Calculated properties

According to scalar-relativistic LDA, an isolated pair of neutral Nb and Cs atoms (lowest electronic state found, relative to the separate atoms) (remark: not checked against measurements) has an E_int at R = 0.8 Å of 638.1 eV, an E_int at R = 0.9 Å of 409.5 eV, an E_int at R = 1 Å of 271.5 eV, an E_int at R = 1.1 Å of 182.4 eV, an E_int at R = 1.2 Å of 123.2 eV and an E_int at R = 1.3 Å of 84.22 eV. At the scalar-relativistic PBE0 level, an isolated pair of neutral Re atoms (lowest electronic state found, relative to the separate atoms) (remark: not checked against measurements) shows an E_int at R = 1 Å of 276.3 eV. According to scalar-relativistic PBE0, an isolated neutral S–Cu atom pair (lowest electronic state found, relative to the separate atoms) (remark: not checked against measurements) has an E_int at R = 1.1 Å of 35.67 eV, an E_int at R = 1.2 Å of 21.77 eV, an E_int at R = 1.3 Å of 12.64 eV, an E_int at R = 1.4 Å of 6.595 eV, an E_int at R = 1.5 Å of 2.652 eV and an E_int at R = 1.6 Å of 0.147 eV. At the scalar-relativistic CCSD(T) level, an isolated neutral Ti–Nb atom pair (lowest electronic state found, relative to the separate atoms) (remark: not checked against measurements) shows an E_int at R = 0.35 Å of 4238.6 eV, an E_int at R = 0.4 Å of 2926.9 eV, an E_int at R = 0.45 Å of 2097.5 eV, an E_int at R = 0.5 Å of 1543.8 eV, an E_int at R = 0.6 Å of 880.7 eV and an E_int at R = 0.7 Å of 521.7 eV. According to scalar-relativistic LDA, an isolated pair of neutral Ti and As atoms (lowest electronic state found, relative to the separate atoms) (remark: not checked against measurements) has an E_int at R = 2 Å of -3.913 eV. At the scalar-relativistic MP2 level, an isolated neutral Be–Lu atom pair (lowest electronic state found, relative to the separate atoms) (remark: not checked against measurements) shows an E_int at R = 0.45 Å of 623.9 eV, an E_int at R = 0.5 Å of 453.7 eV, an E_int at R = 0.6 Å of 255.5 eV, an E_int at R = 0.7 Å of 153.9 eV, an E_int at R = 0.8 Å of 95.78 eV and an E_int at R = 0.9 Å of 60.29 eV. According to scalar-relativistic ωB97M-V, an isolated neutral Cr–Re atom pair (lowest electronic state found, relative to the separate atoms) (remark: not checked against measurements) has an E_int at R = 0.7 Å of 675.2 eV, an E_int at R = 0.8 Å of 376.7 eV and an E_int at R = 0.9 Å of 215.1 eV. At the scalar-relativistic CCSD(T) level, an isolated pair of neutral Ir and Tl atoms (lowest electronic state found, relative to the separate atoms) (remark: not checked against measurements; lacks spin-orbit coupling, which matters here; less sure, as one determinant describes the pair poorly) shows an E_int at R = 1.8 Å of 9.431 eV and an E_int at R = 2.2 Å of -0.735 eV. At the scalar-relativistic r²SCAN level, an isolated neutral Te–Re atom pair (lowest electronic state found, relative to the separate atoms) (remark: not checked against measurements) shows an E_int at R = 0.4 Å of 8436.7 eV, an E_int at R = 0.45 Å of 5842.9 eV, an E_int at R = 0.5 Å of 4182.1 eV, an E_int at R = 0.6 Å of 2300.0 eV, an E_int at R = 0.7 Å of 1319.5 eV and an E_int at R = 0.8 Å of 780.6 eV. According to scalar-relativistic LDA, an isolated neutral C–Mn atom pair (lowest electronic state found, relative to the separate atoms) (remark: not checked against measurements) has an E_int at R = 0.1 Å of 10756.0 eV, an E_int at R = 0.125 Å of 7510.3 eV, an E_int at R = 0.15 Å of 5488.8 eV, an E_int at R = 0.2 Å of 3162.1 eV, an E_int at R = 0.25 Å of 1950.4 eV and an E_int at R = 0.3 Å of 1275.1 eV. At the scalar-relativistic Hartree-Fock level, an isolated neutral Rb–Re atom pair (lowest electronic state found, relative to the separate atoms) (remark: not checked against measurements; lacks spin-orbit coupling, which matters here) shows an E_int at R = 1.8 Å of 12.23 eV, an E_int at R = 2 Å of 7.141 eV, an E_int at R = 2.2 Å of 4.640 eV, an E_int at R = 2.4 Å of 3.245 eV, an E_int at R = 2.6 Å of 2.225 eV and an E_int at R = 2.8 Å of 1.491 eV. At the scalar-relativistic PBE0 level, an isolated neutral Al–Fe atom pair (lowest electronic state found, relative to the separate atoms) (remark: not checked against measurements) shows an E_int at R = 1.6 Å of 3.463 eV, an E_int at R = 1.8 Å of 0.779 eV, an E_int at R = 2 Å of -0.644 eV and an E_int at R = 2.2 Å of -1.310 eV. According to scalar-relativistic MP2, an isolated neutral H–Bi atom pair (lowest electronic state found, relative to the separate atoms) (remark: not checked against measurements; lacks spin-orbit coupling, which matters here) has an E_int at R = 1.1 Å of 6.431 eV, an E_int at R = 1.2 Å of 2.994 eV, an E_int at R = 1.3 Å of 0.782 eV, an E_int at R = 1.4 Å of -0.608 eV and an E_int at R = 1.5 Å of -1.441 eV. According to scalar-relativistic MP2, an isolated neutral Mg–Sc atom pair (lowest electronic state found, relative to the separate atoms) (remark: not checked against measurements) has an E_int at R = 0.45 Å of 813.7 eV, an E_int at R = 0.5 Å of 596.7 eV, an E_int at R = 0.6 Å of 344.2 eV, an E_int at R = 0.7 Å of 217.1 eV, an E_int at R = 0.8 Å of 147.3 eV and an E_int at R = 0.9 Å of 103.6 eV. According to scalar-relativistic r²SCAN, an isolated neutral Cd–Sb atom pair (lowest electronic state found, relative to the separate atoms) (remark: not checked against measurements) has an E_int at R = 2.4 Å of 0.425 eV, an E_int at R = 2.6 Å of -0.129 eV and an E_int at R = 2.8 Å of -0.323 eV. According to scalar-relativistic Hartree-Fock, an isolated neutral Au–Pb atom pair (lowest electronic state found, relative to the separate atoms) (remark: not checked against measurements; lacks spin-orbit coupling, which matters here) has an E_int at R = 1.2 Å of 173.1 eV, an E_int at R = 1.3 Å of 114.0 eV, an E_int at R = 1.4 Å of 74.38 eV, an E_int at R = 1.5 Å of 48.49 eV, an E_int at R = 1.6 Å of 31.50 eV and an E_int at R = 1.8 Å of 12.77 eV.